Computed values

## HfZrO4 (HZO) (P21, no. 4), Pt_Hf center, an ordered alloy
r2SCAN with HSE06 band edges + a polaron self-interaction correction results
remark: spin-orbit coupling matters here, and is left out; less sure for a partly filled d or f shell; the host's gap may be too narrow
(+/0) thermodynamic transition level above the valence band edge: 1.26 eV
(+/0) thermodynamic transition level below the conduction band edge: 4.45 eV

## 2H-molybdenum diselenide, Ag_Mo center
r2SCAN+rVV10 with HSE06 band edges results
remark: less sure for a partly filled d or f shell; a charge may not be stable
(−/2−) thermodynamic transition level above the valence band edge: 1.10 eV
(−/2−) thermodynamic transition level below the conduction band edge: 0.29 eV

## cubic indium phosphide (F-43m, no. 216), Ni_In center, in its lowest form at each charge
DFT (r2SCAN) results
(0/−) thermodynamic transition level above the valence band edge: 0.42 eV
pressure coefficient of the (0/-1) charge transition level with respect to the valence band edge: 6 meV/GPa
shift per unit pressure of the (0/-1) trap depth measured from the conduction band edge, E_C − E_T: 79 meV/GPa
observed: InP (F-43m): defect level above the valence band = 0.48 eV (for Ni, first acceptor, substitutional, DLTS)

## CH on Se's site in free-standing monolayer 1T-SnSe2
r2SCAN+rVV10 with spin–orbit coupling results
remark: one charge is never the lowest in HSE06 (negative U); such values missed their lab check
(+/0) thermodynamic transition level above the valence band edge: 0.47 eV
(+/0) thermodynamic transition level below the conduction band edge: 0.60 eV
CTL (+1/0) w.r.t. vacuum: -5.82 eV
(0/−) thermodynamic transition level above the valence band edge: 0.37 eV
(0/−) thermodynamic transition level below the conduction band edge: 0.71 eV
CTL (0/-1) w.r.t. vacuum: -5.92 eV

## zircon-type ZrSiO4, Rh_Si center
DD-RSH-CAM results
remark: less sure for a partly filled d or f shell
(2−/3−) thermodynamic transition level above the valence band edge: 6.47 eV
(2−/3−) thermodynamic transition level below the conduction band edge: 1.53 eV

## monoclinic HfO2 (P21/c), Ba on Hf's site next to Ta on Hf's site, net spin 0 μB at charge -1 and 1 μB at charge -2
HISS results
remark: this method missed its lab check
(−/2−) thermodynamic transition level above the valence band edge: 5.56 eV
(−/2−) thermodynamic transition level below the conduction band edge: 1.02 eV

## single interstitial Ru atom in a-GeO2, mean over cells' lowest sites
DFT (r2SCAN) results
remark: not checked against measurements; a learned potential made the glass
(3+/2+) thermodynamic transition level above the valence band edge: 0.72 eV
(2+/+) thermodynamic transition level above the valence band edge: 1.57 eV
(+/0) thermodynamic transition level above the valence band edge: 2.46 eV
(0/−) thermodynamic transition level above the valence band edge: 3.20 eV

## α-alumina (R-3c, no. 167), Br_O center
hybrid DFT (HSE06) results
remark: a lower state may be missing; the host's gap may be too narrow; this method missed its lab check
(+/−) thermodynamic transition level above the valence band edge: 7.60 eV
(+/−) thermodynamic transition level below the conduction band edge: 0.52 eV

## InGaZnO4 (IGZO) (P2/m, no. 10), v_In-Mg_Zn complex, with its cations ordered, on the In site with 6 O neighbours at a mean 2.19 Å, net spin 1 μB at charge 0 and 2 μB at charge -1, in a metastable form at charge 0
DD-r2SCAN results
remark: the same atoms are lower as another defect; may be a broken-symmetry spin state; the pair isn't bound at some charges
(0/−) thermodynamic transition level above the valence band edge: 0.74 eV
(0/−) thermodynamic transition level below the conduction band edge: 3.34 eV

## Al8SbAs7 (F-43m, no. 216), P_i center, an ordered alloy
hybrid DFT (HSE06) results
remark: a lower state may be missing; the guest may have taken a host atom's site; a charge may not be stable; this method missed its lab check
(3+/+) thermodynamic transition level above the valence band edge: 0.03 eV
(3+/+) thermodynamic transition level below the conduction band edge: 1.63 eV

## La_Mo in free-standing monolayer 2H-MoTe2
dielectric-dependent range-separated hybrid r2SCAN results
remark: such values missed their lab check
(0/−) thermodynamic transition level above the valence band edge: 0.95 eV
(0/−) thermodynamic transition level below the conduction band edge: 0.95 eV
CTL (0/-1) w.r.t. vacuum: -4.45 eV
(−/2−) thermodynamic transition level above the valence band edge: 1.55 eV
(−/2−) thermodynamic transition level below the conduction band edge: 0.36 eV
CTL (-1/-2) w.r.t. vacuum: -3.85 eV

## OH on S's site in free-standing monolayer MoSSe (Janus 2H)
hybrid DFT (HSE06) results
remark: such values missed their lab check
(+/0) thermodynamic transition level above the valence band edge: 1.40 eV
(+/0) thermodynamic transition level below the conduction band edge: 0.70 eV
CTL (+1/0) w.r.t. vacuum: -4.67 eV